r2SCAN ΔSCF on r2SCAN+rVV10 geometries predicts that a surface Zn atom (bonded to 4 O; 1.3 Å below the adsorbate-free surface's top heavy atom; one of 2 alike) beside intact adsorbed Cl2 on hydroxylated wurtzite ZnO(0001), with 5.6 bridging OH per nm² (coverage 0.92 per nm²) (remark: its lab check passed, but had no case like this; the slab has an unscreened polarization field; partly dissociated, with a bond stretched by over 18%; the slab's own field lowers the top's lines by roughly 0.2 eV against the substrate's; at best metastable, as a reacted form is lower; a bond of the surface opens) has a core-level Zn 2p3/2 binding-energy shift (relative to the substrate's own line) of 0.63 eV and an initial-state part of the Zn 2p3/2 shift (relative to the substrate's own line) of 0.39 eV.